FeGe (iron germanide) (No. 62) was studied in DFT-r2SCAN, where its density of states at the Fermi level equals 0.33 per eV per atom.